First-principles data

beta-Ga2O3, vacancy-N pair (VGa–NO), mean bond lengths 1.84 Å to the 4 O neighbours of the Ga site and 1.91 Å to the 3 Ga neighbours of the O site, net magnetization 1 μB at charge +3 and 0 μB at charge +2, metastable configuration of charge +2 by r²SCAN (remark: one charge is never the lowest (negative U); the same atoms are lower as another defect; it has rearranged away from the named sites; the host also self-traps holes; from an extrapolated curve; such barriers missed their lab check, and real ones can be far lower) -> classical capture barrier from the configuration-coordinate curves (hole capture at charge +2) 0.46 eV, Marcus capture barrier (hole capture at charge +2) 0.32 eV
ligand redistribution NbH2F3(g) + SiH4(g) → NbH3F2(g) + SiH3F(g) by ωB97M-V//ωB97X-D3(BJ) (remark: not checked against measurements) -> activation enthalpy at 298 K (from separated reactants, singlet path) 34.5 kJ/mol
monoclinic HfO2 (space group P21/c), In on Hf's site next to S on O's site, charge 0, spin 1/2, on the O site with 3 Hf at a mean 2.08 Å, about C1 symmetry, nucleus: Hf with 6 O at 2.07 to 2.19 Å and 1 S at 2.46 Å, 2.46 Å from the atom with the most spin by HSE06 (remark: this charge is never the stable one) -> net spin on the atom (in its Voronoi cell) 0.000 electrons, net p spin on the atom (in its PAW sphere) -0.001 electrons, net d spin on the atom (in its PAW sphere) -0.002 electrons
V_N defect in the interface region of Si2N2O on Si(001), 2.4 Å into the a-Si2N2O layer from interface 1, bonded to 3 Si, EF at EV(Si), reference: N2 molecules by HISS (remark: one site in one model; the defect moves or rebonds away from this site; not checked against measurements) -> formation energy (charge +1) 2.61 eV
diamond-cubic Ge, As-As pair (AsGe–AsGe), most favourable atomic arrangement for each defect charge by DD-r²SCAN (remark: the pair may not be bound) -> lowest principal value of the elastic dipole (positive if it expands the crystal) (charge +1, Fermi level at the valence band top) 0.7 eV, middle principal value of the elastic dipole (positive if it expands the crystal) (charge +1, Fermi level at the valence band top) 0.7 eV, highest principal value of the elastic dipole (positive if it expands the crystal) (charge +1, Fermi level at the valence band top) 9.7 eV
zincite (ZnO), N-Ag pair (NO–AgZn), most favourable atomic arrangement for each defect charge by r²SCAN (remark: not checked against measurements) -> relaxation volume (charge 0) 6.6 Å³, slope of the formation energy with tensile biaxial strain in the (001) plane (charge 0) -76 meV/%, slope of the formation energy with tensile strain under uniaxial stress along [100] (charge 0, minimum over orientations) -27 meV/%, slope of the formation energy with tensile strain under uniaxial stress along [100] (charge 0, maximum over orientations) -16 meV/%
gas-phase dissociative electron attachment e⁻ + SbH2(NEt2) → SbH2 + NEt2⁻ by B2GP-PLYP-D3(BJ)//ωB97X-D3(BJ) (remark: not checked against measurements) -> thermochemical threshold energy at 0 K 1.35 eV
Pd on Mo's site in amorphous MoN, mean over sites by r²SCAN (remark: not checked against measurements; a learned potential made the glass; sites were chosen for an easy hop of the host's atom) -> barrier to hop into a neighbouring Mo vacancy 0.32 eV